Simulation summary

optB86b-vdW gives niobium-site molybdenum in Pd2Pt5Nb [I4/mmm] (1 out of 5) a density of electronic states g(E) within roughly 0.4 eV on either side of the Fermi level of 0.961 states/eV per atom.
DFT (PBEsol) predicts that copper-site silver in Cu6LuO8 [Fm-3m] (with 8.33% silver) has a density of electronic states g(E) within roughly 0.4 eV on either side of the Fermi level of 0.449 states/eV per atom.
DFT (r2SCAN) gives PdNb8 [I4/mmm] a density of electronic states g(E) within roughly 0.4 eV on either side of the Fermi level of 0.879 states/eV per atom.
r2SCAN+rVV10 predicts that iridium-site chromium in D019 Ir3Mo (1 out of 18) has a density of electronic states g(E) within roughly 0.4 eV on either side of the Fermi level of 0.539 states/eV per atom.